| Compound | Symmetry | Case | Theory | Remark | Result |
|---|---|---|---|---|---|
| InGaTe2 | P-3m1, no. 164 | - | r²SCAN+D3(BJ) | - | computed E_gap 0.5 eV |
| Ta9Nb2 | C2/m, no. 12 | (110) surface plane, 8.9 Å film | DFT-r2SCAN | - | WF 4.1 eV |
| CaO2 | Pna21 | (100) surface, 14.0 Å film | HSEsol | - | conduction band minimum below the vacuum level 1.2 eV |
| Hf3NbN4 | R-3m, no. 166 | - | PET-OMat-S (machine-learned potential) | - | lowest q = 0 optical phonon frequency ν_opt (minus sign if imaginary) 88.57 cm^-1 |
| YIrInGa4 | P4/mmm, no. 123 | V_Ir⁰, 28-atom cell, from the pure elements | mBEEF | doubtful: it includes the strain energy of another functional's geometry | defect formation enthalpy ΔHf 3.2 eV |
| TlCdCrCl6 | P312 | - | GAM | - | maximum site-projected spin moment 3.117 μB |
| Al3PAs2 | Cmc21 | (100) surface, 11.9 Å film | DFT-HSE06 | - | computed smallest valence-to-conduction band gap at the same k-point 2.413 eV |
| Ag4Ga4TeSSe6 | P1, no. 1 | - | MGGAC | - | N(E) within ~0.4 eV of EF 0.124 states/eV per atom |
| TiNb2Sb | P4_2/mmc, no. 131 | Sn_Sb, 1 in 8 | r²SCAN+rVV10 | - | N(E) within ~0.4 eV of EF 1.028 states/eV per atom |
| Mg2AgGaS4 | I-42m, no. 121 | - | SevenNet-l3i5 (machine-learned potential) | - | formation energy from the elements -1.0 eV atom⁻¹ |
| Ba2LaNbO6 | C2/m | - | DFT-HSE06 | - | computed maximum bandgap in the neighbourhood of the Fermi energy 4.618 eV; computed electronic gap between occupied and empty levels 4.618 eV |
| SnGe2 | Cm, no. 8 | Sb_Ge (site 6 of 8), 1 in 24 | DFT-r2SCAN | - | substitutional energy 0.5 eV |